{"formula": "HfO2", "sg": "Pca21", "case": "F on O's site next to Y on Hf's site, charge -1, spin 1/2, on the O site with 3 Hf at a mean 2.10 Å, about C1 symmetry, nucleus: F with 2 Hf at 2.16 to 2.20 Å and 1 Y at 2.36 Å, part of the defect, 2.16 Å from the atom with the most spin", "xc": "HSE06 hybrid DFT", "remark": "this charge is never the stable one; the electron may be partly the host's own", "net spin on the atom (in its Voronoi cell) [electrons]": 0.008}
{"formula": "4H-CSi", "case": "Mo interstitial, 4H polytype, charge +2, spin 1, about Cs symmetry, nucleus: C with 4 Si at 1.85 to 2.04 Å and 1 Mo at 2.17 Å, 2.17 Å from the atom with the most spin, mean of 2 alike", "xc": "r²SCAN on HSE06 geometries", "remark": "the ground state is unsure", "net spin on the atom (in its Voronoi cell) [electrons]": 0.109}